Calculated properties

hybrid DFT (HSE06) run on Li5AlO4 in Pmmn finished: magnetization M = 0.00 μB/atom
DFT (r2SCAN) run on Cs2AuIF8 in Immm finished: magnetization M = 0.00 μB/atom
r2SCANh run on Ba2GaNbO6 in P63/mmc finished: magnetization M = 0.00 μB/atom
DFT (r2SCAN) run on RhMnNdGe2 in I-4m2 (remark: 4f moments left out) finished: magnetization M = 0.00 μB/atom
DFT (r2SCAN) run on Al5Ga3O12 in R3 finished: magnetization M = 0.00 μB/atom
HSEsol run on Zn2MgP2 in I4_1/acd finished: magnetization M = 0.00 μB/atom
DFT (r2SCAN) run on Ir5Os2Co in P4/nmm finished: magnetization M = 0.00 μB/atom
DFT-PBE run on Sm2NbN3 in P-3m1 (remark: 4f moments left out) finished: magnetization M = 0.00 μB/atom
DFT (r2SCAN) run on MnLu6Ge2 in P-62m finished: magnetization M = 0.02 μB/atom
DFT (r2SCAN) run on FeLaBa2S5 in Fmmm finished: magnetization M = 0.00 μB/atom
DFT (r2SCAN) run on MnVO2 in R-3m finished: magnetization M = 0.00 μB/atom
DFT (r2SCAN) run on U3TiSb5 in P63/mcm (remark: the magnetic order is undecided) finished: magnetization M = 0.90 μB/atom
DFT (r2SCAN) run on TaAlEu2O6 in Fm-3m finished: magnetization M = 1.40 μB/atom
r2SCAN+rVV10 run on zinc carbodiimide in I-42d finished: magnetization M = 0.00 μB/atom
DFT (r2SCAN) run on MnIrGe in P-62m finished: magnetization M = 1.35 μB/atom
DFT (r2SCAN) run on Fe3NiS6 in Cm finished: magnetization M = 0.23 μB/atom
r2SCAN+U run on TiCrO3 in Pnma finished: magnetization M = 0.00 μB/atom
DFT-PBE run on BaP2N4 in P-31m finished: magnetization M = 0.00 μB/atom
DFT-PBE run on FeGdLaGe2 in C2/m finished: magnetization M = 0.00 μB/atom
DFT (r2SCAN) run on V3PS3 in P6_3/m finished: magnetization M = 0.00 μB/atom
DFT-PBE run on Zn2Rh2Th in I4/mmm finished: magnetization M = 0.00 μB/atom
r2SCAN+rVV10 run on CuPt-ordered Ga2SbAs in R3m finished: magnetization M = 0.00 μB/atom
DFT-PBE run on K3SbS4 in I-43m finished: magnetization M = 0.00 μB/atom
DFT (r2SCAN) run on Cd2CaGe2 in I4/mmm finished: magnetization M = 0.00 μB/atom
r2SCAN+U+rVV10 run on α-MoCl4 in C2/m finished: magnetization M = 0.00 μB/atom
r2SCAN+rVV10 run on ReCl2F2 in I4/mmm finished: magnetization M = 0.00 μB/atom
r2SCAN+rVV10 run on InEuLiS3 in Cmcm (remark: the magnetic order is undecided) finished: magnetization M = 1.17 μB/atom
r2SCAN+rVV10 run on RhThAs in F-43m finished: magnetization M = 0.00 μB/atom
DFT-PBE run on SrLi4Te3 in R-3m finished: magnetization M = 0.00 μB/atom
DFT (r2SCAN) run on Ni3GeP2 in Cmc2_1 finished: magnetization M = 0.00 μB/atom
DFT (r2SCAN) run on RbEuAs2O7 in P1 (remark: the magnetic order is undecided) finished: magnetization M = 0.55 μB/atom
r2SCAN+rVV10 run on In3AgSb2Te2 in Cm finished: magnetization M = 0.00 μB/atom